Simulation summary

formula	space group	functional	bulk modulus [GPa]
Ta2Ir2Au	P4/mbm	DFT-HSE06	251
Nb2WMo6	C2/m	DFT-PBEsol	264
CoNiB2	Pmc21	DFT-r2SCAN	299
TaS2H	R3m	MACE-MPA-0+D3(BJ) (machine-learned potential)	53
Ba4SrMg3Si4	Pm	MACE-MPA-0 (machine-learned potential)	37
Lu8O8H7F	R3m	DFT-PBEsol	130
CrRh2	I41/amd	PET-OMat-S (machine-learned potential)	199
NbReS4	P-1	rVV10	49
MgAg2TeSe4	Imma	DFT-PBEsol	72
TaVPt2	C2/m	SevenNet-0 (machine-learned potential)	240
Ag2In2STe2Se	C2	PET-OMat-S (machine-learned potential)	39
Sc2In3N5	R3m	PET-OMAD-S (machine-learned potential)	136